Simulation summary

Crystal	Space group	Method	Mean atomic volume [Å³ per atom]
rhombohedral GaAlPSe	R-3m	optB86b-vdW	22.8
monoclinic RbI<sub>5</sub>	Cc	r2SCAN+rVV10	44.5
orthorhombic ScNiSi<sub>2</sub>	Cmcm	r²SCAN	14.7
triclinic Ca<sub>3</sub>La<sub>8</sub>N<sub>9</sub>H<sub>2</sub>	P-1	r2SCAN+rVV10	17.8